Calculated properties

Compound & Symmetry & Method & Remark & Result \\
\hline
Ca$_2$Ni$_3$Ru$_3$B$_4$ & Cmmm & DFT-r2SCAN & - & volume 12.1 Å³/atom \\
CsScI3 & P63/mmc & rev-vdW-DF2 & - & volume 39.1 Å³/atom \\
RbTiF4 & P4/mbm & r2SCAN+U & - & density 3.60 g/cm³; energy above competing phases 15 meV/atom \\
FeCoSi & Pnma & DFT-r2SCAN & - & largest atomic moment 2.60 μB; magnetisation 1.20 T; size of the spin polarisation at Fermi level 45 %; lead of parallel spins over the best other order 41 meV per magnetic atom \\
4H-Ge & P63/mmc & DFT-HSE06 & - & calculated least direct gap 0.61 eV \\
Mn$_2$Rh$_3$As & P$\bar{3}$m1 & DFT-r2SCAN & - & largest atomic moment 3.93 μB; magnetisation 1.39 T; size of the spin polarisation at Fermi level 99 %; lead of parallel spins over the best other order 52 meV per magnetic atom \\
MgPd$_2$Ga & Fm$\bar{3}$m & DFT-PBE & - & volume 15.4 Å³/atom \\
CaMgNi$_4$H$_4$ & Pmn2$_1$ & DFT-r2SCAN & - & volume 9.7 Å³/atom \\
RhPdAs & Pnma & DFT-r2SCAN & - & density 10.46 g/cm³; cohesive energy 4.63 eV/atom; states at Fermi level 0.193 per eV per atom \\
Pa$_3$Os$_2$RhP$_3$ & P3m1 & DFT-r2SCAN & - & energy above competing phases 7 meV/atom \\
VCuZn$_2$Ga$_2$ & P4/mmm & DFT-r2SCAN & - & bulk modulus 125 GPa \\
ZnNiCo$_3$O$_8$ & P$\bar{1}$ & r2SCAN+U & the magnetic order is undecided & largest atomic moment 0.98 μB; magnetisation 0.09 T; lead of parallel spins over the best other order 0.0 meV per magnetic atom \\
Ag$_2$CuNbSe$_4$ & I222 & DFT-HSE06 & - & calculated least direct gap 2.02 eV \\
(PH$_3$S)(PH$_3$Se) & P$\bar{1}$ & r2SCAN+D4 & - & calculated band gap 2.94 eV \\
LiFe$_5$O$_8$ & R3m & DFT-HSE06 & - & formation energy -1.81 eV/atom \\
Cs$_2$Fe$_2$OCl$_6$ & P$\bar{1}$ & r2SCAN+U+rVV10 & - & formation energy -1.62 eV/atom \\
K2TlBi & P63mc & DFT-PBE & - & formation energy -0.27 eV/atom \\
Cs2Ni3S4 & P63/mmc & DFT-HSE06 & - & calculated least direct gap 2.73 eV \\
Li$_3$ScBr$_6$ & C2 & r2SCAN+rVV10 & - & density 3.74 g/cm³; energy above competing phases 3 meV/atom; cohesive energy 3.62 eV/atom \\
LiMo$_6$S$_8$ & R$\bar{3}$ & DFT-r2SCAN & - & magnetic moment 0.00 μB/atom \\
AgOsF$_6$ & R$\bar{3}$ & DFT-r2SCAN & - & density 5.62 g/cm³; cohesive energy 3.89 eV/atom \\
C$_2$H$_6$O$_2$S & Cmcm & r2SCAN+D4 & - & density 1.56 g/cm³; energy above competing phases 150 meV/atom \\
Rb2AuF4 & C2/c & DFT-r2SCAN & - & formation energy -2.14 eV/atom \\
VMnNi$_2$Sb$_2$ & P$\bar{4}$m2 & DFT-r2SCAN & - & formation energy -0.32 eV/atom \\